DFT results

IrCl(CO)3 on C2H5/Ir(111) at a precoverage of 3.9 C2H5/nm², 1.03 nm² cell; rev-vdW-DF2 (remark: the layer rearranges into a higher form than its reference, and a lower one may exist; an adsorbed state may be short-lived; it may split as it lands); shortest adsorbate-surface Ir-Ir bond length 2.66 Å; nearest surface Ir distance from adsorbate C 2.00 Å; nearest surface Ir distance from adsorbate Cl 2.42 Å; longest Ir-C bond length in the adsorbate 2.04 Å; longest C-O bond length in the adsorbate 1.19 Å; d(Ir–Cl) in the adsorbate 2.66 Å